{"formula": "hexagonal SrNi2Ag3", "sg": "P6/mmm", "case": "ε_biax = +1% in the (0001) plane", "xc": "GGA-PBE", "remark": "doubtful", "density of electronic states g(E) within roughly 0.2 eV on either side of the Fermi level [states/eV per atom]": 0.560}
{"formula": "trigonal Cs4Au6S5", "sg": "P31m", "case": "ε_biax = +4.5% in the (0001) plane", "xc": "r²SCAN", "electron band mass [m₀]": 0.89}